formula; symmetry; case; method; remark; result
substitutional O at the Ta site 1.3 Å below the Al-terminated Al₃Ta(110) surface; -; O moves off-site on relaxation; RPBE on rescaled rev-vdW-DF2 geometries; "the same calculation in rev-vdW-DF2 missed its lab check on pure metals; metastable, as the impurity lies lower away from the site"; "substitution energy (O taken from gaseous H2O minus H2, Ta returned to solid Ta) 0.96 eV; segregation energy (from the like site 4.0 Å deep, negative if this site is favored) -0.18 eV"
Si(110) with adsorbed H covering the rest of the surface; -; band of the bend of GeH bonded to Ge and two Si (2 modes per cell) at the reacting site before the step GeH3* → GeH* + H2(g) (at two bonded surface atoms (Ge-GeH3 and Ge-H)), cell covering 1.3 square nanometres; r²SCAN+rVV10; "not checked against measurements; this method's intensities are noisy on Si and Ge, and weak ones by twofold or more"; infrared intensity (per cell, field normal to the surface) 1.2 km/mol
gas-phase reaction SiCl3(CH2CH2CH3) + Si(OH)(OSiH3)3 → SiCl2(OH)(CH2CH2CH3) + SiCl(OSiH3)3; -; "second reactant: a molecular model of a lone silanol; surface modeled: silica"; PW6B95-D3(BJ)//ωB97X-D3(BJ); not checked against measurements; reaction enthalpy at 298 K -3.0 kJ/mol
Sb on In's site beside a vacancy of Se in free-standing monolayer InSe; -; -; rev-vdW-DF2; "a lower bound, as the guest's own compounds aren't counted; not checked against measurements"; "formation energy when neutral (In-rich, with Sb from solid Sb) 1.98 eV; formation energy when neutral (Se-rich, with Sb from solid Sb) 1.98 eV"
amorphous In-Ga-Zn oxide (In:Ga:Zn = 1:3:2); -; "O atom (bonded to 2 In and 1 Zn; 2.71 Å from the defect) at an O vacancy (charge 0; the missing O was bonded to 3 In and 1 Ga; nearest metals Ga at 1.7 Å, In at 2.2 Å, In at 2.5 Å, In at 2.6 Å and Zn at 3.1 Å)"; DFT (r2SCAN); "not checked against measurements; a learned potential made the glass; with the core hole its sign may differ"; "initial-state O 1s binding-energy shift (relative to its element's mean in the defect-free film) -0.41 eV; initial-state O 1s binding-energy shift (relative to the same atom without the defect) 0.24 eV"
amorphous InGaZnO_x (In/Ga/Zn molar ratio 1/1/4); -; "O atom (bonded to 1 Ga and 2 Zn; 3.83 Å from the defect) at an O vacancy holding one H (charge +1; as H on metal; the missing O was bonded to 4 Zn; nearest metals Zn at 2.0 Å, Zn at 2.0 Å, Zn at 2.0 Å, Zn at 3.0 Å and Zn at 3.4 Å)"; DFT (r2SCAN); "such values missed their lab check; a learned potential made the glass"; "quadrupole coupling C_Q of ¹⁷O 5.08 MHz; field-gradient asymmetry η 0.63"
hydroxylated α-cristobalite SiO₂(101) with 4.9 single silanols per nm²; -; reaction O-H* + WF6 → O-WF5* + HF (first ligand exchange), cell cross-section 1.63 nm² parallel to the surface; r²SCAN+rVV10; not checked against measurements; "adsorption energy before reaction (negative if bound) -0.36 eV; reaction energy (from the separated reactants to the separated products) -0.10 eV; reaction energy (from the separated reactants to the separated products, at the best site found) -0.17 eV; reaction energy (from the separated reactants to the adsorbed products, before desorption) -0.39 eV; desorption energy of the gaseous product 0.29 eV"
Al; Fm3̄m; (5 1̄ 1)-oriented surface, vicinal to (100), no surface reconstruction; RPBE on rescaled PBEsol geometries; not checked against measurements; surface energy 0.90 J/m²
gas-phase EI fragmentation pathway SeH(SiH₃) + e⁻ → [SeH]⁺ + SiH₃ + 2e⁻; -; -; r²SCAN-D4//ωB97X-D3(BJ); not checked against measurements; thermochemical threshold energy at 0 K 12.93 eV
pristine Ir(111); -; intact adsorbed pyrrole, surface concentration Γ = 0.98 nm⁻²; r²SCAN on r²SCAN+rVV10 geometries; -; work function with the adsorbate 4.01 eV
gas-phase reaction NCCHO → HCO + CN; -; -; r²SCAN+rVV10//PBE0-D3(BJ); not checked against measurements; reaction enthalpy at 298 K 426.0 kJ/mol
elementary step SiHN(CH₃)₂* + * → N(CH₃)₂* + SiH* on Mo(111); -; -; RPBE//rev-vdW-DF2; not checked against measurements; reaction energy (each species adsorbed separately) -0.07 eV